First-principles data

At the rev-vdW-DF2 level, SiCl4 adsorbed on Ru/Si-terminated CsCl-type RuSi(110) precovered with 16.5 Ru per nm² (0.97 nm² cell) (remark: the program warned about an electronic state) shows a minimum bond length from adsorbed-species chlorine to surface ruthenium of 2.52 angstrom and a longest Cl-Si bond length in the adsorbate of 2.07 angstrom.